Computed values

Formula	System	Method	Remark	N_s↑ − N_s↓ in the atom's PAW sphere [electrons]	p-orbital spin population in the atom's PAW sphere [electrons]	d-projected spin population within the atomic PAW sphere [electrons]
reduced-density amorphous InGaZnO4 (ρ = 4.75 g cm⁻³)	Ga atom (neighbours O at 1.82, 1.85, 1.89 and 1.90 Å; nearest metal In at 3.02 Å; 4.72 Å from the defect) at an O vacancy (charge +1; the missing O was bonded to 2 In and 1 Zn; nearest metals In at 2.1 Å, Zn at 2.5 Å, In at 2.5 Å, Ga at 3.1 Å and Ga at 3.6 Å)	LAK on r²SCAN geometries	a learned potential made the glass; this form is never the stable one in HSE06	0.003	0.002	0.001